Simulation summary

When an O atom (bonded to 1 In, 1 Ga and 1 Zn at 1.86 to 2.13 Å) in amorphous In-Ga-Zn oxide (In:Ga:Zn = 5:1:3) (defect-free, quenched sample 4) is calculated with LAK on r2SCAN geometries (remark: such values missed their lab check; a learned potential made the glass), the quadrupole coupling C_Q of ¹⁷O is 4.37 MHz.
When an O atom (bonded to 1 In, 2 Ga and 1 Zn at 1.89 to 2.21 Å) in low-density amorphous structure of InGaZnO4 at 5.53 grams per cubic centimetre (no defects, quench #1) is calculated with r2SCAN with semicore states (remark: such values missed their lab check; a learned potential made the glass), the quadrupole coupling C_Q of ¹⁷O is 2.17 MHz.
We ran HSE06 on r2SCAN geometries on an O atom (neighbours Ga at 1.80 Å (which has 4 O), Zn at 1.91 Å (4 O), Zn at 1.94 Å (4 O); 3.54 Å from the defect) at an O vacancy (charge +2; the missing O was bonded to 1 In and 3 Zn; nearest metals Zn at 1.8 Å, Zn at 2.7 Å, In at 3.1 Å, Zn at 3.5 Å and Ga at 3.6 Å) in amorphous oxide with a metal composition of In:Ga:Zn = 2:1:2 (remark: such values missed their lab check; a learned potential made the glass; includes a lasting rearrangement of the glass; the sign means little, as η is near 1) and found that its quadrupole coupling C_Q of ¹⁷O is -4.79 MHz and its field-gradient asymmetry η is 0.97.
We ran DFT (r2SCAN) on an O atom (bonded to 2 Ga and 1 Zn; 3.36 Å from the defect) at an O vacancy (charge 0; the missing O was bonded to 1 In and 1 Ga; nearest metals Ga at 1.6 Å, In at 1.7 Å, Ga at 2.8 Å, Zn at 3.0 Å and Ga at 3.7 Å) in amorphous oxide with a metal composition of In:Ga:Zn = 1:4:1 (remark: such values missed their lab check; a learned potential made the glass) and found that its quadrupole coupling C_Q of ¹⁷O is 5.93 MHz and its field-gradient asymmetry η is 0.18.